{"formula": "TaTiMo2", "sg": "Cmmm", "xc": "PBEsol", "remark": "without LO-TO splitting", "maximum zone-center phonon frequency (no LO-TO splitting) [cm-1]": 241}
{"formula": "Sn3SSe3Te2", "sg": "P3m1", "xc": "rev-vdW-DF2", "remark": "without LO-TO splitting", "maximum zone-center phonon frequency (no LO-TO splitting) [cm-1]": 259}